DFT results

Task: estimate the r2SCAN + transition-state theory with r2SCAN vibrations result for IrSi (Pnma, No. 62) (0.2 at% Si above stoichiometry) (remark: this method missed its lab check on diffusion in compounds; the perfect crystal would probably distort at 0 K; a lower path may exist; the crystal distorts easily, so it may depend on the cell; may not be converged with the cell's size).
Answer: Arrhenius activation energy at 300 °C of the net-transport (not tracer) diffusivity of Ir (along c) 3.26 eV, log10 of the net-transport (not tracer) diffusivity of Ir in cm²/s at 100 °C (along c) -48.4, log10 of the net-transport (not tracer) diffusivity of Ir in cm²/s at 300 °C (along c) -33.0, log10 of the net-transport (not tracer) diffusivity of Ir in cm²/s at 400 °C (along c) -28.7, prefactor of the net-transport (not tracer) diffusivity of Ir (along c) 5e-05 cm²/s and activation volume of the net-transport (not tracer) diffusivity of Ir (along c) 0.94 atomic volumes